First-principles data

crystal & system & method & remark & switching barrier [meV per formula unit] & energy of the reversed state relative to the start, with the dopants left in place [meV per formula unit] & spontaneous polarization (half the charge switched along c) [μC/cm²] \\
\hline
Sr-substituted wurtzite ZnO (8.33% cation-site substitution) & stress-free, one quasi-random Zn44Sr4O48 cell, uniform polarization reversal through the layered hexagonal structure & r²SCAN+rVV10 & not checked against measurements & 118.3 & 0.4 & 80.3 \\
polar orthorhombic (Pca21) ZrO2 with Nb on 12.5% of the cation sites and N on 6.25% of the anion sites & stress-free, one quasi-random Zr28Nb4O60N4 cell, uniform polarization reversal through the tetragonal structure & PBEsol & not checked against measurements; the tetragonal structure is distorted & 42.8 & -0.5 & 55.3 \\